First-principles data

the gas-phase dissociation ZnCl(StBu) → ZnCl + StBu by B2GP-PLYP-D3(BJ)//ωB97X-D3(BJ) (remark: not checked against measurements) → BDE at 0 K 3.38 eV
gas-phase dissociation SbPhCl2 → SbPhCl + Cl by r2SCAN-D4//ωB97X-D3(BJ) (remark: not checked against measurements) → BDE at 0 K 3.36 eV
gas-phase dissociation AlCl2(NHMe) → AlCl(NHMe) + Cl by r2SCAN-D4//ωB97X-D3(BJ) (remark: not checked against measurements) → BDE at 0 K 5.00 eV
unimolecular gas-phase decomposition of Si(NC4H8) to Si + NC4H8, ligand: pyrrolidino by B2GP-PLYP-D3(BJ)//ωB97X-D3(BJ) (remark: not checked against measurements) → BDE at 0 K 3.89 eV
the gas-phase dissociation hmds → (CH3)2SiNSi(CH3)3 + CH3, parent molecule: bis(trimethylsilyl)aminyl radical by PBE0-D3(BJ)//ωB97X-D3(BJ) (remark: not checked against measurements) → BDE at 0 K 1.68 eV
gas-phase dissociation TaF4(OSiMe3) → TaF3(OSiMe3) + F by PBE0-D3(BJ)//ωB97X-D3(BJ) (remark: not checked against measurements) → BDE at 0 K 6.00 eV
gas-phase dissociation MoCl4(PMe3) → MoCl3(PMe3) + Cl by r2SCAN-D4//ωB97X-D3(BJ) (remark: not checked against measurements; a ground state's spin is unsure) → BDE at 0 K 3.53 eV
gas-phase dissociation Ru(EtCp)Me(CO)2 → Ru(EtCp)Me(CO) + CO by r2SCAN-D4//ωB97X-D3(BJ) (remark: not checked against measurements) → BDE at 0 K 2.34 eV
gas-phase Bi(SiH3)2 fragmentation yielding Bi(SiH3) and SiH3 by B2GP-PLYP-D3(BJ)//ωB97X-D3(BJ) (remark: not checked against measurements) → BDE at 0 K 2.00 eV
dissociation of BCl2(NH2) into BCl(NH2) and Cl in the gas phase by CCSD(T)//ωB97X-D3(BJ) (remark: not checked against measurements) → BDE at 0 K 5.15 eV
gas-phase dissociation 4-MeOC6H4NH2 → C7H7O (SMILES COc1cc[c]cc1) + NH2, parent molecule: 4-methoxyaniline by B2GP-PLYP-D3(BJ)//ωB97X-D3(BJ) (remark: not checked against measurements) → BDE at 0 K 4.41 eV
the gas-phase dissociation VOCl → VO + Cl by r2SCAN-D4//ωB97X-D3(BJ) (remark: not checked against measurements) → BDE at 0 K 4.28 eV
dissociation of NiOBr into NiO and Br in the gas phase by r2SCAN-D4//ωB97X-D3(BJ) (remark: not checked against measurements) → BDE at 0 K 3.22 eV
gas-phase dissociation Hf(EtCp)(NMe2)2 → Hf(EtCp)(NMe2) + NMe2 by ωB97M-V//ωB97X-D3(BJ) (remark: not checked against measurements; spin-contaminated) → BDE at 0 K 3.91 eV
the gas-phase dissociation AlCl(OiPr) → AlCl + OiPr by B2GP-PLYP-D3(BJ)//ωB97X-D3(BJ) (remark: not checked against measurements) → BDE at 0 K 2.96 eV
dissociation of AlCl2Br into AlCl2 and Br in the gas phase by PBE0-D3(BJ)//ωB97X-D3(BJ) (remark: not checked against measurements) → BDE at 0 K 4.14 eV
the gas-phase dissociation GeOI2 → GeOI + I by PBE0-D3(BJ)//ωB97X-D3(BJ) (remark: not checked against measurements) → BDE at 0 K 2.08 eV
the gas-phase dissociation AlMe(nBu) → AlMe + nBu by CCSD(T)//ωB97X-D3(BJ) (remark: not checked against measurements) → BDE at 0 K 1.63 eV
gas-phase dissociation BCpCl2 → BCl2 + Cp by r2SCAN-D4//ωB97X-D3(BJ) (remark: not checked against measurements) → BDE at 0 K 3.31 eV
dissociation of SnH2(AsH3) into SnH(AsH3) and H in the gas phase by B2GP-PLYP-D3(BJ)//ωB97X-D3(BJ) (remark: not checked against measurements) → BDE at 0 K 2.59 eV
the gas-phase dissociation RhMe(CO)4 → Rh(CO)4 + CH3 by PBE0-D3(BJ)//ωB97X-D3(BJ) (remark: not checked against measurements) → BDE at 0 K 1.91 eV
the gas-phase dissociation MgCl(NMe2) → MgCl + NMe2 by CCSD(T)//ωB97X-D3(BJ) (remark: not checked against measurements) → BDE at 0 K 2.94 eV
dissociation of NO3 into NO2 and O in the gas phase, parent molecule: the neutral radical of the nitrato ligand by ωB97M-V//ωB97X-D3(BJ) (remark: not checked against measurements) → BDE at 0 K 2.06 eV
gas-phase dissociation styrene → C8H7 (SMILES [CH]=Cc1ccccc1) + H by r2SCAN-D4//ωB97X-D3(BJ) (remark: not checked against measurements) → BDE at 0 K 4.50 eV